Q: What does DFT-r2SCAN give for O vacancy with added H near the amorphous ZrO2/amorphous Al2O3 interface (0.1 Å into the a-Al2O3 from interface 1) (remark: one site in one model; the defect moves or rebonds away from this site; a lower structure may be missing; the passivant doesn't stay bonded at the defect; includes a wider rearrangement of the stack; not checked against measurements)?
A: The binding energy (positive if bound) relative to a free H atom (Fermi level at the VBM of amorphous ZrO2) is 4.50 eV and the binding energy (positive if bound) relative to a free H atom (Fermi level at mid-gap of amorphous ZrO2) is 2.50 eV.

Q: What does DFT-PBEsol give for O-vacancy-assisted migration of O-site N in MgO (space group Fm-3m) (path: the lowest for long-range travel, charge -1) (remark: not checked against measurements)?
A: The migration barrier is 4.64 eV.

Q: What does HISS + transition-state theory with r2SCAN prefactors give for the Cl_O defect in a-In-Ga-Zn-O with a cation ratio of In:Ga:Zn = 1:3:2 (averaged across sites) (remark: a learned potential made the glass; not checked against measurements; a lower hop is often missed; one hop doesn't show how mobile it is)?
A: The log10 of the lowest-barrier hop's rate per second (charge +1, Cl moves to another place, at 100 °C) is -7.5, the log10 of the lowest-barrier hop's rate per second (charge +1, Cl moves to another place, at 250 °C) is -1.5 and the log10 of the lowest-barrier hop's rate per second (charge +1, Cl moves to another place, at 400 °C) is 1.7.

Task: estimate the DFT-r2SCAN result for SiGe (F-43m) with O on 6.25% of the Ge sites (1.5×10²¹ cm⁻³) (ordered alloy, periodic array of neutral dopants, at the undoped r2SCAN lattice, site symmetry mm2, no spin-orbit coupling) (remark: not checked against measurements; the host is distorted throughout the cell; its carriers are neither clearly free nor bound; the valence band edge is ill-defined).
Answer: calculated mean energy of the impurity band in the gap (above the valence band edge) 0.46 eV, calculated bottom of the impurity band in the gap (above the valence band edge) 0.17 eV, calculated top of the impurity band in the gap (above the valence band edge) 0.91 eV, filling of the impurity band in the gap 0.0 %, share on O of the impurity band in the gap 2 % and share on O's neighbors of the impurity band in the gap 40 %

Q: What does DFT-r2SCAN give for Ge dangling bond with three Ge back-bonds in the presence of added OH, near the GeO2/Ge(001) interface (1.4 Å deep in Ge, measured from interface 2) (remark: one site in one model; shallow levels aren't counted; a lower structure may be missing; the passivant also bonds to other atoms; its depth differs with its charge)?
A: The stable charge across the gap of Ge is 0.00 e.

Q: What does DFT-r2SCAN give for w-Al0.67Sc0.33N:Y with Y at 16.7% of cation sites (-1% biaxially strained (0001) film, disorder represented by a single Al24Sc16Y8N48 SQS, concerted polarization flip through the flat-layered hexagonal structure) (remark: not checked against measurements)?
A: The switching barrier is 239.2 meV per formula unit and the energy of the reversed state relative to the start, with the dopants left in place is -1.0 meV per formula unit.

Task: estimate the ωB97X-D3(BJ) result for the In(CH3)3···(CH3)3CNH2 reactant complex on the gas-phase protonolysis pathway to In((CH3)3CNH)(CH3)2 + CH4 (2S+1 = 1).
Answer: In-C distance (bond that the reaction breaks) 2.17 Å, In-C Mayer bond order (bond that the reaction breaks) 1.03, H-N distance (bond that the reaction breaks) 1.02 Å, H-N Mayer bond order (bond that the reaction breaks) 0.96, In-N distance (bond that the reaction forms) 2.40 Å and In-N Mayer bond order (bond that the reaction forms) 0.25

Task: estimate the RPBE result for a Si dangling bond (backed by three Si, a centre of the Pb family) near the interface of SiO2/Si(001) (0.9 Å into the Si from interface 1, total charge 0, reaction: Si-F + H2O → Si-OH + HF) (remark: one path at one site in one model; the products have a lower arrangement; not checked against measurements).
Answer: energy of the final state relative to the neutral passivated site alone and H2O in the gas 0.91 eV

Q: What does PBEsol on HSE06 geometries give for the F-vacancy pair (F_O–V_O) in A-La2O3 (charge -3, spin 1, on the O site with 6 La at a mean 2.73 Å and the O site with 4 La at a mean 2.39 Å, about C1 symmetry, nucleus: O with 4 La at 2.36 to 2.45 Å, 5.97 Å from the atom with the most spin) (remark: the ground state is unsure)?
A: The isotropic ¹⁷O hyperfine coupling a is -2.78 MHz, the axial ¹⁷O hyperfine coupling b (A∥ = a + 2b) is -0.28 MHz and the net spin on the atom (in its Voronoi cell) is 0.006 electrons.

Q: What does DFT (LDA) give for a perovskite (SrZrO3)_8 cell with Zn occupying 1 and Ta occupying 2 of the Zr positions (lowest-energy ordering found, stress-free, P-1 symmetry, pseudocubic a ≤ b ≤ c, single-domain clamped crystal at 0 K) (remark: the same calculation in r2SCAN+rVV10 missed its lab check)?
A: The mean static permittivity is 37.4, the static permittivity along a is 34.3, the static permittivity along b is 40.3 and the static permittivity along c is 37.6.

Q: What does DFT-r2SCAN give for an O atom (bonded to 1 In and 2 Ga; 1.96 Å from the defect) at interstitial H (charge +1; as a hydroxyl; nearest metals Ga at 2.4 Å, Zn at 2.5 Å, Ga at 3.1 Å, Ga at 3.2 Å and Ga at 3.3 Å) in amorphous In-Ga-Zn oxide (In:Ga:Zn = 1:4:1) (remark: not checked against measurements; a learned potential made the glass; includes a lasting rearrangement of the glass; without the cell's charged background, about 0.2 eV higher per unit of positive charge; with the core hole its sign may differ)?
A: The initial-state O 1s binding-energy shift (relative to its element's mean in the defect-free film) is 0.31 eV and the initial-state O 1s binding-energy shift (relative to the same atom without the defect) is 0.36 eV.

Task: estimate the DFT-HSE06 result for the Si-H pair (Si_C–H_i) in 4H-SiC (h configuration on the C sublattice, M(q = +1) = 0 μ_B, M(q = 0) = 1 μ_B, with the q = +1 state metastable) (remark: one charge is never the lowest (negative U); one vibration describes it poorly; such barriers missed their lab check, and real ones can be far lower).
Answer: classical capture barrier from the configuration-coordinate curves (hole capture at charge 0) 1.27 eV

Task: estimate the rev-vdW-DF2 result for Cl abstraction from adsorbed SiClOC(CH3)(CHC(CH3)(O)) to give adsorbed SiOC(CH3)(CHC(CH3)(O)) and adsorbed Cl on the Sc/Si-terminated ScSi(010) surface (axes c < a < b) (remark: this method missed its lab check).
Answer: activation barrier from the adsorbed reactant 0.05 eV

Q: What does DFT-HSE06 give for C at the O position in alpha-Al2O3 (space group R-3c) (total magnetic moment 1 μB for q = +3 and 0 μB for q = +2) (remark: it has rearranged away from the named sites; such values missed their lab check)?
A: The relaxation energy (charge +3, from the geometry of charge +2) is 1.71 eV, the Huang Rhys factor (charge +3, from the geometry of charge +2) is 23, the effective phonon energy (charge +3, along the +3/+2 configuration coordinate) is 70 meV, the relaxation energy (charge +2, from the geometry of charge +3) is 1.72 eV, the Huang Rhys factor (charge +2, from the geometry of charge +3) is 23 and the effective phonon energy (charge +2, along the +3/+2 configuration coordinate) is 68 meV.

Q: What does PW6B95-D3(BJ)//ωB97X-D3(BJ) give for the entrance complex for the Ga(CH3CH)(C2H5)2 + NH3 abstraction channel of the gas-phase Ga(C2H5)3 + NH2 reaction (doublet state) (remark: not checked against measurements)?
A: The enthalpy at 298 K relative to the separated reactants is -123.5 kJ/mol.

Q: What does DFT-HSE06 give for the Ge-Hf pair (Ge_Zr–Hf_Zr) in monoclinic ZrO2 (space group P21/c) (charge +1, spin 1/2, about C1 symmetry, nucleus: Zr with 7 O at 2.03 to 2.22 Å, 2.22 Å from the atom with the most spin) (remark: the isotropic part is numerically unsure by about 3 MHz; the isotropic part lacks core polarization)?
A: The isotropic ⁹¹Zr hyperfine coupling a is 9.18 MHz.